Computed values

Formula, Symmetry, Case, Theory, Remark, Result
In–N bond cleavage in In(OH)2(H2O)-NHIn(OH)2(H2O) (a cluster model of InN) by HCl in aqueous solution, -, "3 additional explicit water molecules, 1 M preassociated etchant, incoming ligand binds to the metal first", ωB97M-V/SMD//B3LYP-D4, "this method missed its lab check; no saddle was found, so a constrained structure stands in for it; includes the metal's uptake of water; the metal may hold too few waters; forms with a further bridge, which can be much lower, were left out", "ΔE‡_el (separated reactants → TS1, In-Cl bond formation) -131.0 kJ mol⁻¹"
"gaseous Zn2Cl4, the dimer of ZnCl2", -, "from the crystal with space group Pna21, 4 formula units per primitive cell", rev-vdW-DF2, -, molecular dipole moment 0.00 D; lowest harmonic frequency 25 cm⁻¹
freestanding (111)-oriented nonpolar Pbcn Hf0.5Zr0.5O2 thin film with a thickness of 5 cation layers, -, "indices for lattice parameters 4.9, 5.7 and 5.2 Å, cation planes alternately Hf and Zr, ε_biaxial = +3%, pristine surfaces", one-shot HSE06 on r2SCAN+rVV10 orbitals and geometries, not checked against measurements; it may have no barrier to the lower form; only metastable, "surface energy γ (mean of both faces, relative to the equally strained crystal) 1.3 J/m2; energy difference ΔE relative to the undeformed monoclinic (P21/c) bulk crystal 548.3 meV per cation"
Si–C bond cleavage in the SiC or SiCO cluster model Si(OH)3-CH2CH2SiH3 by HF2⁻ in aqueous solution, -, "reactants plus 3 explicit H2O, etchant conc. 1 M, direct non-adduct route", ωB97M-V/SMD//B3LYP-D4, this method missed its lab check, "electronic complexation energy (reactant complex minus separated reactants) -58.7 kJ mol⁻¹; electronic energy of the transition state relative to the separated reactants (Si-F forms, Si-C breaks and H transfer) 94.4 kJ/mol; relative electronic energy of the product complex (separated reactants set to zero) -164.1 kJ mol⁻¹"
germanium-I, -, "substitutional As atom next to a substitutional As atom (As_Ge–As_Ge), at the measured lattice, charge 0, atom: Ge with 3 Ge at 2.44 to 2.46 Å and 1 As at 2.47 Å, 2.5 Å from the defect", HSE06 ΔSCF on r2SCAN geometries, such values missed their lab check; one k-point can split like atoms by about 0.3 eV, Ge 2p core-level shift (CLS) referenced to the ideal bulk crystal 0.14 eV
gas-phase dissociative electron attachment e⁻ + InMeF(dmp) → InMe(dmp) + F⁻, -, dmp: 3-dimethylaminopropyl, ωB97M-V//ωB97X-D3(BJ), not checked against measurements, thermodynamic energy threshold E_thr at 0 K 2.14 eV
cyclo[CHCHCHCHCHCHCHCH]* ring opening to CHCHCHCHCHCHCHCH* over Cu(111), -, -, optB88-vdW//rev-vdW-DF2, "the same calculation in rev-vdW-DF2 missed its lab check; only an estimate, as no saddle converged", activation energy from the adsorbed reactant 2.12 eV; apparent activation energy relative to the gas-phase reactant 0.40 eV
Al3Ti, I4/mmm, "free-standing 1.14 nm thick (112) film, D022 structure, 5 atomic layers", r2SCAN, "magnetic here, unlike the bulk, perhaps spuriously; functionals differ widely on its moments", "electronic density of states at the Fermi energy, N(E_F) 0.479 states/(eV atom)"
platinum dialuminide (PtAl2), Fm-3m, "vacancy-mediated Pt self-diffusion jump, jump vector (0, 0.5, 0.5) in fractional coordinates, jump length 4.18 Å", RPBE + a wind-force scattering model, the same calculation in r2SCAN missed its lab check; its sign is often wrong in transition metals; the jump passes through an intermediate minimum, wind effective charge–resistivity product K for current along the hop direction (negative if the atom is pushed with the electrons) -326 μΩ cm
gas-phase dissociation GaHMeCl → GaHMe + Cl, -, -, CCSD(T)//ωB97X-D3(BJ), not checked against measurements, dissociation energy at 0 K 4.66 eV
amorphous gallium zinc oxide with an atomic Ga:Zn ratio of 5:1, -, "Ga atom (neighbours O at 1.86, 1.87 and 1.91 Å; H at 2.18 Å; nearest metal Ga at 3.07 Å; 1.7 Å from the defect) with the most spin in its sphere at an O vacancy holding one H (charge 0; as H on metal; the missing O was bonded to 3 Ga; nearest metals Ga at 1.7 Å, Ga at 1.8 Å, Ga at 2.0 Å, Ga at 3.2 Å and Ga at 3.5 Å)", r2SCAN, not checked against measurements; a learned potential made the glass; this method's Ga and In couplings were 30 to 70% too small in two measured radicals; the isotropic part lacks core polarization; this form is never the stable one in HSE06, A_iso(⁶⁹Ga) 2352 MHz; ⁶⁹Ga principal HFCC (smallest in magnitude) 2296 MHz; principal ⁶⁹Ga hyperfine coupling constant of intermediate magnitude 2297 MHz; ⁶⁹Ga hyperfine tensor eigenvalue of greatest magnitude 2464 MHz
3C-SiC crystal (F-43m) with 1.8×10²¹ tin atoms per cubic centimeter incorporated on 3.7% of its carbon sites, -, "periodic charge-neutral doping, pristine r2SCAN lattice constants, SOC not included", TASK on r2SCAN geometries, not checked against measurements; the valence band edge is ill-defined, ΔE on doping of the lowest split VBM level -0.288 eV; spectral weight w of the lowest-lying state split from the VB edge 74 %; valence band edge shift due to doping (second split component from the bottom) 1.584 eV; spectral weight carried by the second-lowest component of the split valence band maximum 19 %